## 4H-carborundum, substitutional Fe on the Si site, 4H polytype, hexagonal (h) Si site, charge -1, 5 unpaired electrons, no free-carrier scattering, 1e20 defects/cm³, averaged over directions
PBEsol (partly with r2SCAN force constants) + T-matrix and Boltzmann transport results
remark: the same calculation in r2SCAN missed its lab check on dopants that give free carriers; leaves out scattering by the defect's spin or reorientation
κL (300 K, defect mass perturbation only): 277 W/(m K)